First-principles data

| Crystal | System | Theory | Remark | Result |
|---|---|---|---|---|
| 6-layer WSe2 (stacking AbA, CaC, AbA, BcB, CaC, AbA) | stacking notation starts at the bottom, capitals mark anions | HSE06-D3(BJ) on r²SCAN+rVV10 geometries | not checked against measurements | electrostatic potential difference (vacuum above minus vacuum below) -138.3 mV; vertical 2D polarization (up is positive) -1.225 pC/m |
| bilayer of SnSSe (S-Sn-Se from the bottom) on GaSe in AbbA AbC stacking | sites labeled bottom to top, uppercase for anions and lowercase for cations, strained to the same lattice parameter | HSE06-D3(BJ) on r²SCAN+rVV10 geometries | not checked against measurements | electrostatic potential difference (vacuum above minus vacuum below) 312.4 mV |
| a bilayer of HfSSe (Se-Hf-S from the bottom) on GaSe in AbbA AcB stacking | sites lettered from the bottom, anions in capitals, strained to a common lattice | HSE06-D3(BJ) on r²SCAN+rVV10 geometries | not checked against measurements | electrostatic potential difference (vacuum above minus vacuum below) -1.1 mV |
| 6-layer WS2 in the AbA/BcB/AbA/BcB/CaC/BcB stacking order | stacking notation starts at the bottom, capitals mark anions | HSE06-D3(BJ) on r²SCAN+rVV10 geometries | not checked against measurements | electrostatic potential difference (vacuum above minus vacuum below) -49.7 mV; vertical 2D polarization (up is positive) -0.440 pC/m |
| parallel heterobilayer of MgCl2 on HfS2 in the stacking midway between AbC AbC and AbC BcA | sites labeled bottom to top, uppercase for anions and lowercase for cations, strained to the same lattice parameter | HSE06-D3(BJ) on r²SCAN+rVV10 geometries | not checked against measurements | electrostatic potential difference (vacuum above minus vacuum below) 58.5 mV |
| bilayer of boron phosphide on WSSe (S-W-Se from the bottom) midway between AbA Ba and AbA Cb stacking | sites labeled bottom to top, uppercase for anions and lowercase for cations, strained to the same lattice parameter | optB86b-vdW | not checked against measurements | electrostatic potential difference (vacuum above minus vacuum below) 821.0 mV |
| bilayer MoSSe with the Se–Se interface (S–Mo–Se/Se–Mo–S) and AbA BcB stacking | 8 GPa out-of-plane compression, bottom-to-top site notation, anions capitalized | optB86b-vdW | not checked against measurements | electrostatic potential difference (vacuum above minus vacuum below) -104.8 mV; interlayer shear frequency ωS in the rigid-layer model 37.0 cm-1; rigid-layer compressional mode frequency 63.7 cm-1; VB splitting at K (top two bands) 138 meV; difference in mean electrostatic potential at the atomic sites (upper layer minus lower) -97.0 mV |
| bilayer of GaSe-type Ga2SSe (S-Ga-Ga-Se from the bottom) on PtSe2 in AbC CaaC stacking | sites labeled bottom to top, uppercase for anions and lowercase for cations, strained to the same lattice parameter | rev-vdW-DF2 | not checked against measurements | electrostatic potential difference (vacuum above minus vacuum below) 337.0 mV |
| ZrSSe (S-Zr-Se upward) on PtSe2, AbC CaB stacked heterobilayer | sites labeled bottom to top, uppercase for anions and lowercase for cations, strained to the same lattice parameter | optB86b-vdW | not checked against measurements | electrostatic potential difference (vacuum above minus vacuum below) -176.3 mV |
| an antiparallel bilayer of CdI2-type ZnBr2 on SnS2 in AbC BaC stacking | sites lettered from the bottom, anions in capitals, strained to a common lattice | optB86b-vdW | not checked against measurements | electrostatic potential difference (vacuum above minus vacuum below) 113.4 mV; interlayer shear frequency ωS in the rigid-layer model 15.7 cm-1; rigid-layer compressional mode frequency 30.6 cm-1 |
| bilayer of ZrSSe (S-Zr-Se from the bottom) midway between AbC AcB and AbC BaC stacking | stacking notation starts at the bottom, capitals mark anions | rev-vdW-DF2 | not checked against measurements | electrostatic potential difference (vacuum above minus vacuum below) -73.3 mV |
| antiparallel bilayer of H-WTe2 on HfS2 in AbC BaB stacking | sites labeled bottom to top, uppercase for anions and lowercase for cations, strained to the same lattice parameter | rev-vdW-DF2 | not checked against measurements; rough, as the gap is nearly or fully closed | electrostatic potential difference (vacuum above minus vacuum below) 429.7 mV; interlayer shear frequency ωS in the rigid-layer model 9.4 cm-1; rigid-layer compressional mode frequency 26.5 cm-1 |
| antiparallel bilayer of H-WTe2 on ZrS2 midway between AbC AcA and AbC BaB stacking | sites labeled bottom to top, uppercase for anions and lowercase for cations, strained to the same lattice parameter | optB86b-vdW | not checked against measurements; rough, as the gap is nearly or fully closed | electrostatic potential difference (vacuum above minus vacuum below) 595.5 mV |
| antiparallel bilayer of Sb2Te3 in AbCaB CbAcB stacking | stacking notation starts at the bottom, capitals mark anions | r²SCAN+rVV10 | not checked against measurements | electrostatic potential difference (vacuum above minus vacuum below) 44.7 mV; difference in mean electrostatic potential at the atomic sites (upper layer minus lower) 45.0 mV; bottom-to-top interlayer electron transfer Δn -1.65 ×10¹² cm⁻² |
| PtSSe (Se-Pt-S upward) on HfS2, AbC CaB stacked heterobilayer | sites labeled bottom to top, uppercase for anions and lowercase for cations, strained to the same lattice parameter | HSE06-D3(BJ) on r²SCAN+rVV10 geometries | not checked against measurements | electrostatic potential difference (vacuum above minus vacuum below) -718.4 mV |
| a parallel bilayer of GaS in AbbA BccB stacking | under a vertical pressure of 8 GPa, sites lettered from the bottom, anions in capitals | HSE06-D3(BJ) on r²SCAN+rVV10 geometries | not checked against measurements | electrostatic potential difference (vacuum above minus vacuum below) -28.2 mV |